Simulation summary

Ni₂Cu₃Pt₃Al₂ (space group Pm) was studied in TM (remark: doubtful: it includes the strain energy of another functional's geometry), where its ΔH_f equals -0.21 eV atom⁻¹.
Within DFT (PBEsol), V₄Fe₅Ge (space group P4/mmm) is found to have a density ρ of 8.076 g/cm3, an average nearest-neighbor distance of 2.455 angstrom, an a-axis length of 2.855 angstrom, a length of lattice vector c of 14.02 angstrom and a mean distance between the germanium site and the 14 closest atoms of 2.616 angstrom.
Within r2SCAN meta-GGA, CrMn₂Pd (space group Fm3̄m) is found to have a mean atomic volume of 15.6 Å³/atom.
CdAs₂ (space group I4₁22) (under biaxial strain of -1.6% in the (100) plane) was studied in DFT (PBEsol) (remark: doubtful: the gap is so narrow that the bands may be inverted), where its average electron effective mass equals 0.09 m₀. When unstrained CdAs2 (I4122) is measured, the electron mass is 0.2 m_e.